{"formula": "GdAl2", "sg": "Fd-3m", "case": "(110) surface", "xc": "r²SCAN", "γ_surf [J/m^2]": 1.4}
{"formula": "Ba₂Sr₂GeTe₂", "sg": "I-4, no. 82", "xc": "r²SCAN+rVV10", "bulk elastic modulus [GPa]": 31}
{"formula": "kusachiite (copper bismuth oxide)", "case": "(001) slab, slab: large", "xc": "RPBE", "remark": "relaxed again to a volume 9% larger than its try's", "RPBE Ead(OH) [eV]": 0.93}
{"formula": "Sc₂NiGe₆", "sg": "Cmmm, no. 65", "case": "(131) slab, no spin", "xc": "r²SCAN", "work function φ [eV]": 4.3}
{"formula": "CdZn3O4", "sg": "P3m1", "case": "(11-20) surface", "xc": "the study of adsorption in HSE06+D4 (starting from r²SCAN's structures)", "remark": "at this coverage", "ΔE_ads of H (HSE06-D4) [eV]": -0.32}
{"formula": "Cs₂ZnHfS₄", "sg": "C2/c, no. 15", "xc": "r²SCAN+rVV10", "ΔHf [eV atom⁻¹]": -1.5}
{"formula": "CoGaO₃", "sg": "C2/m, no. 12", "xc": "r²SCAN", "net spin moment [μB per atom]": 0.0}
{"formula": "Sc₂TaGaC₂", "sg": "P6₃/mmc, no. 194", "xc": "r²SCAN", "ΔHf [eV atom⁻¹]": -0.7}
{"formula": "Hf7O13(TeO3)", "sg": "P1", "xc": "r²SCAN", "mass per unit volume [g/cm^3]": 9.56, "cohesive energy of the solid [eV atom⁻¹]": 7.28}
{"formula": "tetragonal lanthanum vanadate", "sg": "I4₁/amd, no. 141", "case": "(310) slab", "xc": "r²SCAN", "γ_surf [J/m^2]": 0.7}
{"formula": "RbAc₆P₅Te₂", "sg": "R-3m, no. 166", "xc": "HSE", "calculated min. direct gap [eV]": 1.04, "mass per unit volume [g/cm^3]": 6.46}
{"formula": "Mg₂Nb₂O₇", "sg": "C2/m, no. 12", "xc": "HSE", "net spin moment [μB per atom]": 0.0}
{"formula": "TlSc₃(BO₃)₄", "sg": "R32, no. 155", "xc": "r²SCAN+rVV10", "electron density-of-states effective mass [m_0]": 0.75, "density of states effective mass of holes mdh [m_0]": 11.32, "minimum interband spacing to the next-higher band over near-edge electron states [eV]": 3.68, "smallest principal value of the conduction-band effective mass tensor [m_0]": 0.68, "heaviest principal electron mass [m_0]": 1.06, "absolute CBM offset between spin channels [eV]": 0.00}
{"formula": "LaLuB₂O₆", "sg": "P2₁/c, no. 14", "xc": "r²SCAN", "net spin moment [μB per atom]": 0.0}
{"formula": "LiCu₃Sn₂O₆", "sg": "C2/m, no. 12", "xc": "r²SCAN", "mass per unit volume [g/cm^3]": 5.91, "formation energy ΔEcp relative to the most competing phases [meV per atom]": 16, "cohesive energy of the solid [eV atom⁻¹]": 4.46}
{"formula": "PdTi₈Ge₄Te₈", "sg": "R-3m, no. 166", "case": "(0001) slab", "xc": "r²SCAN", "γ_surf [J/m^2]": 0.2}
{"formula": "KBTeO5", "sg": "Pna21", "xc": "r²SCAN", "average volume per atom [Å3/atom]": 12}
{"formula": "Zn₈Ga₄TaSb₃N₁₆", "sg": "P1, no. 1", "case": "(21-1) slab", "xc": "r²SCAN", "remark": "may be polar", "γ_surf [J/m^2]": 1.4}
{"formula": "osmium disilicide", "sg": "Cmce, no. 64", "xc": "r²SCAN", "mass per unit volume [g/cm^3]": 9.66, "formation energy ΔEcp relative to the most competing phases [meV per atom]": -105, "cohesive energy of the solid [eV atom⁻¹]": 6.27, "experimental value": "density 9.66 g/cm³ (orthorhombic, X-ray density, X-ray diffraction)"}
{"formula": "Mg₂PtIn", "sg": "P6₃/mmc, no. 194", "case": "(10-12) slab", "xc": "r²SCAN", "work function φ [eV]": 3.9}
{"formula": "manganese mononitride", "sg": "P6₃/mmc, no. 194", "xc": "r²SCAN", "ΔHf [eV atom⁻¹]": -0.5}
{"formula": "Mn₃Pt₄Al", "sg": "P4/mmm, no. 123", "xc": "r²SCAN", "net spin moment [μB per atom]": 0.0}
{"formula": "Fe6GeSi", "sg": "P-6m2", "xc": "r²SCAN", "average volume per atom [Å3/atom]": 12}
{"formula": "Ir3Pt5P3", "sg": "I41md", "xc": "GGA-PBEsol", "net spin moment [μB per atom]": 0.0}